Computed values

At the PBEsol level, Ti4Ga3Hg [I4/mmm] (at the lattice parameters of Ti4Cu3Hg) shows a lowest zone-center optical phonon frequency (negative if imaginary) of 103.1 cm⁻¹. According to r²SCAN, BiAg2GaS4 [I-4] has a ΔE_f of -0.42 eV atom⁻¹. At the Hartree-Fock level, CdZnAl3InO8 [Cm] shows a cell volume per atom of 10.9 Å³ per atom. According to vdW-DF3-opt1, Ta2NbNi [P4/mmm] has a lowest zone-center optical phonon frequency (negative if imaginary) of 89.68 cm⁻¹. According to LDA, BaNiZn [P-6m2] has a cell volume per atom of 22.6 Å³ per atom. According to RS-DDH, AgPbSeF [P4/nmm] has a theoretical lowest direct band-gap energy E_dir of 2.304 eV. According to PET-MAD-S 1.6+D3(BJ) (machine-learned potential), KCaP [P-62m] has a lowest zone-center optical phonon frequency (negative if imaginary) of -58.05 cm⁻¹. As measured, BaO (rocksalt, Fm-3m) has a band gap of 4.0 eV. According to HSE06, BaO [P63/mmc] has a theoretical E_gap of 3.44 eV.